## MgO(001) surface (Fm-3m), 12.7 Å film
DFT (LDA) results
calculated smallest direct gap: 3.803 eV
measured: bulk MgO (Fm-3m): band gap 7.83 eV

## B1 NSc
MACE-MPA-0 (machine-learned potential) results
longitudinal wave velocity of the polycrystalline aggregate: 9.840 km s⁻¹
speed of sound (shear waves, polycrystal): 6.218 km s⁻¹
θD from the mean sound velocity: 902.0 K
measured: Debye temperature 721 K